First-principles data

With DFT (PBEsol), we obtain for Nb2Mo5 (space group I4/mmm) a volume of 15.9 Å³ per atom.